DFT results

r2SCAN+rVV10 with HSE06 band edges run on ZnS (110) (F4̄3m)/Al₄CO₄ (110) (Cmc2₁) stack finished: valence offset (film less substrate) = 0.474 eV, conduction offset (film less substrate) = -1.33 eV
r2SCAN+rVV10 with HSE06 band edges run on SrMg₂Bi₂ (0001) (P3̄m1)/CuAlS₂ (110) (I4̄2d) stack, coincidence cell 2 finished: valence offset (film less substrate) = 1.74 eV, conduction offset (film less substrate) = -0.831 eV
r2SCAN+rVV10 with HSE06 band edges run on Ba₃As₂O₈ (011̄5) (R3̄m)/CuInSe₂ (103) (I4̄2d) stack finished: valence offset (film less substrate) = -3.68 eV, conduction offset (film less substrate) = 1.85 eV
r2SCAN+rVV10 with HSE06 band edges run on Na₂Se (111) (Fm3̄m)/Bi₂Se₃O₁₀ (100) (C2/c) stack finished: valence offset (film less substrate) = 2.30 eV, conduction offset (film less substrate) = 0.558 eV
r2SCAN+rVV10 with HSE06 band edges run on F-43m GaAs(100) on Amm2 BaTiO3(100), fit 2 finished: valence offset (film less substrate) = 2.79 eV, conduction offset (film less substrate) = 0.584 eV
r2SCAN+rVV10 with HSE06 band edges run on La₂O₃ (011̄1) (P3̄m1)/TiO₂ (100) (P4₂/mnm) stack finished: valence offset (film less substrate) = 0.750 eV, conduction offset (film less substrate) = 2.65 eV
r2SCAN+rVV10 with HSE06 band edges run on YPO₄ (100) (I4₁/amd)/RbHoS₂ (0001) (R3̄m) stack (remark: 4f levels left out) finished: valence offset (film less substrate) = -6.27 eV, conduction offset (film less substrate) = -1.55 eV
r2SCAN+rVV10 with HSE06 band edges run on SrGeTeO₆ (112̄0) (P312)/MoTe₂ (0001) (P6₃/mmc) stack finished: valence offset (film less substrate) = -2.66 eV, conduction offset (film less substrate) = 1.38 eV
r2SCAN+rVV10 with HSE06 band edges run on KAuO₂ (011) (Pmmm)/MgO (100) (Fm3̄m) stack, coincidence cell 2 finished: valence offset (film less substrate) = -0.0967 eV, conduction offset (film less substrate) = -3.89 eV
r2SCAN+rVV10 with HSE06 band edges run on AgInS₂ (101) (I4̄2d)/MoSe₂ (0001) (P6₃/mmc) stack finished: valence offset (film less substrate) = -0.658 eV, conduction offset (film less substrate) = -0.606 eV
r2SCAN+rVV10 with HSE06 band edges run on RbTmO₂ (0001) (R3̄m)/PtP₂ (100) (Pa3̄) stack (remark: 4f levels left out) finished: valence offset (film less substrate) = 0.0597 eV, conduction offset (film less substrate) = 3.42 eV
r2SCAN+rVV10 with HSE06 band edges run on CaWO₄ (101) (I4₁/a)/KI (100) (Fm3̄m) stack finished: valence offset (film less substrate) = -1.76 eV, conduction offset (film less substrate) = -0.888 eV
r2SCAN+rVV10 with HSE06 band edges run on CsICl₂ (101̄1) (R3̄m)/ThNiSn (110) (F4̄3m) stack finished: valence offset (film less substrate) = -1.81 eV, conduction offset (film less substrate) = 1.16 eV
r2SCAN+rVV10 with HSE06 band edges run on ScVO₄ (100) (I4₁/amd)/In₅Cl₉ (101̄1) (R3̄c) stack finished: valence offset (film less substrate) = -1.63 eV, conduction offset (film less substrate) = -1.17 eV
r2SCAN+rVV10 with HSE06 band edges run on P21/m V2O5(001) on R-3m Ba3Nb2O8(0001) finished: valence offset (film less substrate) = -1.63 eV, conduction offset (film less substrate) = -4.98 eV
r2SCAN+rVV10 with HSE06 band edges run on GdScO₃ (001) (Pnma)/BaSnO₃ (110) (Pm3̄m) stack (remark: 4f levels left out) finished: valence offset (film less substrate) = 0.656 eV, conduction offset (film less substrate) = 4.35 eV